First-principles data

Crystal & Symmetry & Case & Theory & Result \\
\hline
dysprosium oxide (Dy2O3) & Ia-3 & - & r2SCAN & hole polaron level above the VBM 1.45 eV; hole self-trapping energy 0.48 eV \\
RbH2S3 & C2 & - & r2SCAN+rVV10 & heat of formation -0.43 eV atom⁻¹ \\
Cs2BaSiO4 & C2/m & - & r2SCAN & K0 43 GPa \\
PbLa7GaAl7O24 & P1 & (121) surface & r2SCAN & surface energy 1.56 J/m2 \\
GdSBr & Pmmn & - & r2SCAN+rVV10 & shear modulus μ 16 GPa; elastic modulus 39 GPa \\
cesium uranium oxide (Cs2UO4) & I4/mmm & - & HSE06 & calculated direct gap Eg^dir 3.80 eV \\
Th-Ag-In compound ThAg2In & Fm-3m & - & r2SCAN & shear modulus μ 24 GPa; elastic modulus 67 GPa \\
LiCdZn7GaSe8S2 & P2/m & - & r2SCAN+rVV10 & V/N 22.5 Å^3/atom \\